Computed values

* Si(111) with mixed Br/CN/I termination (1/3 ML each) under −2% strain: PBEsol energy of grafting -0.433 eV per site
* Cl/F/N-terminated Ge(111) surface (1/3 coverage each) at a strain of −2%: PBEsol energy of grafting 0.630 eV per site
* ⅔ CN + ⅓ As on the C face of 3C-SiC(111) at −2.5% strain: our DFT code (LDA) energy of grafting 0.320 eV per site, depth of the valence band maximum below the vacuum level 9.84 eV, χ 8.71 eV
* I/H-terminated Si(111) (I:H = 2:1, ε = +0.5%): VASP (PBE) energy of grafting -0.369 eV per site
* Si(111) surface with 2/3 ML H and 1/3 ML SH at a strain of +1%: our DFT code (LDA) energy of grafting -0.159 eV per site, depth of the valence band maximum below the vacuum level 4.92 eV, χ 4.51 eV